First-principles data

r²SCAN+rVV10 predicts that the etch step *SnF + HF(g) → *SnF-F + H (on 1 O) (HF splitting its H-F bond; once the site has reacted with 1 HF) on bare (110)-oriented rutile SnO2 surface (simulation box with 1.29 nm² in-plane area) (remark: sensitive to the slab's thickness) has a Sn-F distance at the transition state (a bond that the reaction forms) of 2.62 Å and a scissile F–H bond length in the transition structure of 1.01 angstrom.